VMo2 (P-3m1, no. 164) by PBEsol => 300 K nanowire resistivity for a square cross section 8 nm on a side 9.6 μΩ cm
ScHfN2 (P4/mmm, no. 123) by PBEsol => 300 K nanowire resistivity for a square cross section 8 nm on a side 17.7 μΩ cm
Y3C12Se2 (P-3m1) by PBEsol => 300 K nanowire resistivity for a square cross section 8 nm on a side 55.1 μΩ cm
RbAg3Au2 (P6/mmm, no. 191) by PBEsol => 300 K nanowire resistivity for a square cross section 8 nm on a side 15.0 μΩ cm